## LuNi$_{3}$ in Pm-3m, #221
DFT (r2SCAN) results
theoretical density: 10.92 g/cm³
decomposition energy ΔE$_{d}$ (compound minus competing phases): 135 meV/atom
E$_{coh}$: 4.84 eV per atom
N(E$_{F}$): 0.77 per eV per atom

## Au$_{2}$InAl$_{2}$Sn in P4/nmm, #129
DFT (r2SCAN) results
theoretical density: 8.98 g/cm³
decomposition energy ΔE$_{d}$ (compound minus competing phases): 36 meV/atom
E$_{coh}$: 3.59 eV per atom
N(E$_{F}$): 0.23 per eV per atom

## YNiSb2 in P4/nmm, (001) surface
RPBE results
remark: on the Sb side of (001), next to Sb and Y
RPBE dissociative adsorption energy of CO (adjacent fragments): 1.26 eV

## PdBi$_{3}$ in C2/c, #15
DFT (r2SCAN) results
theoretical density: 11.01 g/cm³
decomposition energy ΔE$_{d}$ (compound minus competing phases): 44 meV/atom
E$_{coh}$: 2.85 eV per atom
N(E$_{F}$): 0.39 per eV per atom